{"formula": "half-Heusler TiFeTe", "xc": "PBEsol", "calculated minimum direct band gap [eV]": 1.399}
{"formula": "ordered CsYS1.5Te0.5", "sg": "P3m1, no. 156", "xc": "r2SCAN", "calculated minimum direct band gap [eV]": 2.152}